AlO₆RuSr₂ [Fm3̄m] by HSE06 (remark: not the ground state) → net magnetization 0.30 μB per atom